First-principles data

Q: What does TASK on r²SCAN+rVV10 geometries give for 2H-MoSe2:Ru (P63/mmc, [Ru] = 6.7×10²⁰ cm⁻³, 4.17% of Mo sites) (bulk van der Waals crystal, ordered neutral dopants, lattice fixed at undoped-host r2SCAN+rVV10 values, mm2 (C2v) site, without spin-orbit coupling) (remark: not checked against measurements; another form is close in energy, and other methods may prefer it)?
A: The separation above the conduction band edge of the valley at 0.25 of the way from K to H, undoped host is 0.033 eV, the variation with doping of Ec − E_CBM for the valley at 0.25 of the way from K to H is -0.006 eV, the energy of the K valence-band valley below the valence-band maximum in the undoped host is 0.329 eV and the change on doping in the depth of the valence valley at K below the valence band edge is -0.024 eV.

Q: What does TASK on r²SCAN+rVV10 geometries give for 2H-MoSe2:Sn (P63/mmc, [Sn] = 6.7×10²⁰ cm⁻³, 4.17% of Mo sites) (bulk layered compound, periodic impurities in the neutral charge state, lattice vectors from r2SCAN+rVV10 before doping, SOC off) (remark: not checked against measurements)?
A: The separation above the conduction band edge of the valley at 0.25 of the way from K to H, undoped host is 0.032 eV and the energy of the K valence-band valley below the valence-band maximum in the undoped host is 0.330 eV.

Task: estimate the TASK on r²SCAN+rVV10 geometries result for 2H-MoSe2:Ti (P63/mmc, [Ti] = 6.7×10²⁰ cm⁻³, 4.17% of Mo sites) (bulk layered compound, periodic impurities in the neutral charge state, lattice vectors from r2SCAN+rVV10 before doping, SOC off) (remark: not checked against measurements; its carriers are neither clearly free nor bound).
Answer: separation above the conduction band edge of the valley at 0.25 of the way from K to H, undoped host 0.032 eV, variation with doping of Ec − E_CBM for the valley at 0.25 of the way from K to H 0.007 eV and energy of the K valence-band valley below the valence-band maximum in the undoped host 0.330 eV

Q: What does LAK on r²SCAN+rVV10 geometries give for 2H-WSe2:Cl (P63/mmc, [Cl] = 3.2×10²⁰ cm⁻³, 1% of Se sites) (bulk layered compound, periodic impurities in the neutral charge state, lattice vectors from r2SCAN+rVV10 before doping, SOC off) (remark: not checked against measurements)?
A: The separation above the conduction band edge of the valley at 0.25 of the way from K to H, undoped host is 0.260 eV, the variation with doping of Ec − E_CBM for the valley at 0.25 of the way from K to H is 0.010 eV, the energy of the K valence-band valley below the valence-band maximum in the undoped host is 0.223 eV and the change on doping in the depth of the valence valley at K below the valence band edge is -0.004 eV.

Task: estimate the HSE06 on r²SCAN+rVV10 geometries result for 2H-WS2 (space group P63/mmc) doped with 2.3×10²¹ cm⁻³ fluorine occupying 6.25% of the sulfur sites (bulk van der Waals crystal, ordered neutral dopants, lattice fixed at undoped-host r2SCAN+rVV10 values, m (Cs) site, without spin-orbit coupling) (remark: not checked against measurements; another form is close in energy, and other methods may prefer it).
Answer: separation above the conduction band edge of the valley at 0.25 of the way from K to H, undoped host 0.126 eV and variation with doping of Ec − E_CBM for the valley at 0.25 of the way from K to H -0.012 eV

Q: What does TASK on r²SCAN+rVV10 geometries give for 2H-MoSe2:Te (P63/mmc, [Te] = 3.2×10²⁰ cm⁻³, 1% of Se sites) (bulk layered compound, periodic impurities in the neutral charge state, lattice vectors from r2SCAN+rVV10 before doping, SOC off) (remark: not checked against measurements)?
A: The separation above the conduction band edge of the valley at 0.25 of the way from K to H, undoped host is 0.032 eV, the variation with doping of Ec − E_CBM for the valley at 0.25 of the way from K to H is 0.013 eV, the energy of the K valence-band valley below the valence-band maximum in the undoped host is 0.330 eV and the change on doping in the depth of the valence valley at K below the valence band edge is -0.005 eV.

Q: What does TASK on r²SCAN+rVV10 geometries give for 2H-WS2:Mn (P63/mmc, [Mn] = 7.7×10²⁰ cm⁻³, 4.17% of W sites) (bulk van der Waals crystal, ordered neutral dopants, lattice fixed at undoped-host r2SCAN+rVV10 values, mm2 (C2v) site, without spin-orbit coupling) (remark: not checked against measurements; another form is close in energy, and other methods may prefer it)?
A: The separation above the conduction band edge of the valley at 0.25 of the way from K to H, undoped host is 0.023 eV and the variation with doping of Ec − E_CBM for the valley at 0.25 of the way from K to H is -0.066 eV.

Task: estimate the HSE06 on r²SCAN+rVV10 geometries result for 2H-WS2:Ti (P63/mmc, [Ti] = 7.7×10²⁰ cm⁻³, 4.17% of W sites) (bulk layered compound, periodic impurities in the neutral charge state, lattice vectors from r2SCAN+rVV10 before doping, SOC off) (remark: not checked against measurements).
Answer: separation above the conduction band edge of the valley at 0.25 of the way from K to H, undoped host 0.122 eV and variation with doping of Ec − E_CBM for the valley at 0.25 of the way from K to H 0.006 eV